Simulation summary

According to PBEsol, the band of the antisymmetric Ir-C stretch of CH bonded to two C and Ir (mixed with the skeletal bend at CH bonded to two C and Ir; one mode per cell) at the reacting site after the step O-H* + Ir(MeCp)(chd) → O-Ir(chd)* + MeCpH (chd = 1,3-cyclohexadiene) on OH-terminated α-cristobalite SiO2(101) with 4.9 single Si-OH groups per nm² (cell area 1.6 nm²) (remark: not checked against measurements; the product may have lower forms; rough, from few k-points) has an IR intensity per cell summed over both in-plane directions of 8.2 km/mol.